DFT results

Crystal & System & Theory & Remark & Isotropic hyperfine parameter a(⁶⁹Ga) [MHz] & ⁶⁹Ga anisotropic hyperfine parameter b (A∥ = a + 2b) [MHz] \\
\hline
Ga1 N1 & B–P complex (B$_{\mathrm{Ga}}$–P$_{\mathrm{N}}$), charge +1, spin 1/2, about Cs symmetry, nucleus: Ga with 4 N at 1.93 to 2.00 Å, 4.37 Å from the atom with the most spin, mean of 2 alike & DD-PBE0 on HSE06 geometries & this charge is never the stable one; the isotropic part lacks core polarization & -20.8 & 2.61 \\